Calculated properties

C substituting for O in monoclinic zirconium dioxide (charge +1, spin 1/2, on the O site with 3 Zr at a mean 2.09 Å, about C1 symmetry, nucleus: Zr with 7 O at 2.04 to 2.31 Å, 3.22 Å from the atom with the most spin) was studied in r²SCAN on HSE06 geometries (remark: this charge is never the stable one), where its ⁹¹Zr quadrupole coupling constant C_Q equals -39.6 MHz and its N↑ − N↓ in the atom's Voronoi cell equals 0.012 electrons. The Al-vacancy pair (Al_Hf–v_O) in HZO (Pc, #7) (polar orthorhombic phase, Hf and Zr in alternate (001) planes, charge +2, spin 1/2, on the O site with 2 Hf and 2 Zr at a mean 2.19 Å, about C1 symmetry, nucleus: Zr with 6 O at 2.01 to 2.23 Å, 3.22 Å from the atom with the most spin) was studied in PBEsol on HSE06 geometries, where its ⁹¹Zr quadrupole coupling constant C_Q equals -60.8 MHz and its N↑ − N↓ in the atom's Voronoi cell equals -0.004 electrons.